First-principles data

When Th₂PO₂(01-12) surface (space group P-3m1) is calculated with r²SCAN, the surface energy σ is 1.01 J m⁻². When LiGdMo₂O₈(100) surface (space group P2/c) is calculated with r²SCAN, the surface energy σ is 0.29 J m⁻².